Computed values

At the rev-vdW-DF2 level, Mo((CH3)3CN)2(N(CH3)2)2 adsorbed on Mo(321) precovered with 9.0 NH per nm² (1.67 nm² cell) (remark: the layer rearranges into a higher form than its reference, and a lower one may exist; it may split as it lands; the search may have missed a lower arrangement of the layer) shows a net charge of the adsorbed species by Bader analysis of -0.40 e, a work function shift upon adsorption of -0.33 eV and a highest harmonic wavenumber of the adsorbate of 3043 cm^-1.
At the r2SCAN level, the (110) surface plane of strontia (Fm-3m) (16.4 Å slab, relaxed in the 1×1 cell, cut between atomic planes 1.82 Å apart, with Sr and O outermost on both sides, for the Sr atom 1.67 Å below the outermost atom) shows an outward relaxation relative to the bulk-terminated position of 0.05 Å, an in-plane displacement from the bulk position of 0.00 Å, a q_Bader of 1.51 e and a minimum Sr-O distance of 2.404 Å.
According to DD-r2SCAN, Si_{Y}-Zr_{Y} in cubic yttrium(III) oxide (in its lowest form at each charge) (remark: not checked against measurements) has a lowest principal value of the force dipole tensor at defect charge q = 0 (positive when it dilates the crystal) of -17.7 eV, an intermediate principal elastic dipole component, charge 0 (sign convention: positive = expansive) of -11.8 eV and a largest principal value of the elastic dipole tensor in charge state 0 (positive for lattice expansion) of 1.5 eV.
According to PBEsol at r2SCAN's lattice, Mg on B's site next to interstitial H in BN (F-43m) (charge -2, Cs symmetry, local vibrational mode: the 2nd highest of 3, a bend or wag of H across its bond to B) has a harmonic frequency ω of 2061 cm^-1.
According to rev-vdW-DF2//r2SCAN+rVV10, the reaction Ga(C2H5)3(g) → Ga(C2H5)2* + C2H5* (dissociative adsorption; Ga(C2H5)2 goes to the In adatom and C2H5 to the In rest atom) at an adatom and the nearest rest atom (bare In and bare In) on clean InN(0001)-(2×2) surface with In adatoms (1.30 nm² cell) (remark: r2SCAN+rVV10 missed its lab check on barriers; a barrierless path may exist; a lower path may exist; its electronic state is in doubt) has an apparent barrier referenced to separated reactants of -0.86 eV.
At the r2SCAN level, (0001) cleavage through a layer of substitutional V on Ru sites in ruthenium metal (P6_3/mmc) (3.95 V per nm² or 1 per 4 primitive cells of the plane, neutral cell, cut between atomic planes 2.13 Å apart) (remark: not checked against measurements; r2SCAN probably overstates the clean faces' magnetism) shows a change in unrelaxed cleavage energy per V atom with respect to the pristine crystal of 0.09 eV, an ideal cleavage strength (rigid separation) of 39.7 GPa and a peak traction change Δσ_max/σ_max,0 relative to the pure crystal of 0.3 %.
At the r2SCAN molecular dynamics level, one impact of a neutral 35 eV Ar atom on bare (0001) surface of β-Si3N4 in a reconstructed form (incident along the normal, aimed at a point 0.1 Å from the highest atom, which is N, on a line that passes 0.10 Å from N at the top and 1.47 Å from Si 0.6 Å below the top, slab at 0 K) (remark: the slab is thin for this impact; one trajectory, not a mean) shows an E_kin of the remaining atoms at the final time step (313 fs) of 3.66 eV, a final ΔE_pot (t = 313 fs) of 9.66 eV and a final energy loss to the surrounding solid through damping after 313 fs of 19.60 eV.
According to r2SCAN+rVV10, SiH2(NHtBu)2 adsorbed on Si(111), with one Cl on each top Si atom (coverage 0.65 per nm², intact) (remark: not checked against measurements) has an adsorption energy (negative if bound) of -0.51 eV.
At the HSE06-D3(BJ)//r2SCAN+rVV10 level, the reaction In(CH3)3(g) + NH2* → NH(In(CH3)2)* + CH4(g) (exchange with a surface group; the two bonds swap partners) at a surface Ga atom on GaN(0001) with H background coverage around the reaction site (H on three top atoms in four, a neighbouring Ga bears H, 1.05 nm² cell) (remark: not checked against measurements; a higher saddle may lie on the way; the saddle covers only a later part of the step; the saddle covers only part of the step; the surface rearranged as it relaxed) shows a reverse activation barrier with an intermediate as starting state of 0.80 eV.
At the r2SCAN molecular dynamics level, one impact of a neutral 15 eV Ar atom on a-SiO2 bearing 4.1 Si–CH3 groups per nm² (incident along the normal, on a line that passes 0.98 Å from H 1.2 Å above the top and 1.54 Å from H 1.4 Å above the top, slab at 0 K, at the moment of the greatest force on the projectile) (remark: the total energy wasn't well conserved; one trajectory, not a mean; a learned potential made the glass) shows a kinetic energy (KE) of the impinging particle of 7.65 eV.
According to rev-vdW-DF2, an ordered monolayer of the amine C4H11N (R-NH2 → RNH2*, R = butyl) on bare Ni(111) (5.5 molecules per nm², 2 per cell) (remark: not checked against measurements; uncertain by about 0.2 μB) has a spin moment of the ferromagnetic slab after coating minus that before of -0.2 μB per molecule.
According to HISS, Au on Ti's site in rutile TiO2 (P42/mnm) (net spin 0 μB at charge -1 and 1 μB at charge -2) (remark: depends on the cell's size; a lower state was found; such barriers missed their lab check, and real ones can be far lower) has a Marcus barrier for conduction-band electron capture by the -1 charge state of 0.00 eV.
According to PBEsol on HSE06 geometries, C_{O}-Sr_{Hf} in monoclinic hafnium dioxide (charge -1, spin 1/2, on the O site with 3 Hf at a mean 2.08 Å, about C1 symmetry, nucleus: Hf with 7 O at 2.05 to 2.21 Å, 3.04 Å from the atom with the most spin) (remark: the isotropic part lacks core polarization) has an A_iso(¹⁷⁷Hf) of 12.0 MHz and a dipolar ¹⁷⁷Hf hyperfine coupling constant T (A∥ = a_iso + 2T) of 0.97 MHz.
At the HSE06 level, Ir_{As} in monoclinic arsenic(III) selenide (on the 4e site with 3 Se neighbours at a mean 2.43 Å, with the pure elements as reservoirs) (remark: a lower state may be missing; a hybrid suits this metal reservoir poorly; not checked against measurements) shows a defect formation enthalpy with the Fermi energy at midgap of 0.86 eV, a q minimizing the formation energy E_f(q) at EF = Eg/2 above the VBM of 0.00 e, a defect formation energy at the valence band maximum (q = +2) of 0.50 eV, a defect formation energy at the valence band maximum (q = +1) of 0.65 eV, a defect formation energy at the valence band maximum (q = 0) of 0.86 eV and a defect formation energy at the valence band maximum (q = -2) of 3.83 eV.
According to HSE06 on r2SCAN+rVV10 geometries, tetragonal (P42/nmc) HfO2 with Na on 6.25% of the cation sites and compensating vacancies on 4.69% of the O sites (stress-free, one quasi-random Hf30Na2O61 cell) (remark: not checked against measurements; the tetragonal cell is distorted, and is tetragonal only on average) has a calculated VBM–CBM gap (counting any defect levels) of 6.03 eV.
At the PBE0-D3(BJ)/SMD//B3LYP-D4 level, the aqueous cleavage of the Si-Cl bond of Si(SiH3)3-Cl (a cluster model of silicon after a halogen's etch) by acid hydrolysis with H3O⁺ (4 further explicit waters, etchant at 1 mol/L, associative path) (remark: this method missed its lab check; probably too high, as the hydronium must stay beside the bond) shows a ΔG‡(25 °C, largest rise from reactants or any earlier minimum) of 51.7 kJ mol⁻¹ and a log10 of the per-bond transition state theory rate in s⁻¹ at 25 °C in 1 M etchant of 3.7.